Simulation summary

Compound	System	Functional	Remark	Result
the gas-phase silylation HfI4 + Si2Cl6 → Hf(SiCl3)I3 + SiCl3I	-	transition-state theory with Eckart tunneling on r2SCAN-D4//ωB97X-D3(BJ)	not checked against measurements	common logarithm of the high-pressure limiting rate coefficient in cm³ molecule⁻¹ s⁻¹ at 100 °C -45.0; common logarithm of the high-pressure limiting rate coefficient in cm³ molecule⁻¹ s⁻¹ at 200 °C -38.8; common logarithm of the high-pressure limiting rate coefficient in cm³ molecule⁻¹ s⁻¹ at 300 °C -34.8; common logarithm of the high-pressure limiting rate coefficient in cm³ molecule⁻¹ s⁻¹ at 400 °C -31.9
reaction Cu(hfac)(vtms)(g) + 1/2 CH3CH2OH(g) → Cu(s) + Hhfac(g) + vtms(g) + 1/2 CH3CHO(g)	Hhfac: hexafluoroacetylacetone (enol), hfac: hexafluoroacetylacetonate, vtms: vinyltrimethylsilane, SiC5H12	r2SCAN+rVV10//rev-vdW-DF2	this method missed its lab check, putting depositions too far uphill	reaction energy (electronic) 0.52 eV; reaction free energy at 200 °C with each gas at 1 bar -0.45 eV; reaction free energy at 300 °C with each gas at 1 bar -0.63 eV; reaction free energy at 400 °C with each gas at 1 bar -0.81 eV